* TaTiC2 in P4/mmm, neutral V_{Ta} center, 32-atom cell, chemical potentials of the pure elements: PET-OMat-S (machine-learned potential) E_form 5.76 eV
* GeSiN2O in Cm, neutral Ge_{i} center, periodic cell with 30 atoms: PBEsol maximum displacement of a host atom from its unrelaxed position 0.881 Å